Calculations on interstitial Cl in Pt13B2 (P-1) with DFT-r2SCAN (remark: for that concentration alone, with the framework broken) yield a binding energy of one added Cl atom of -2.64 eV.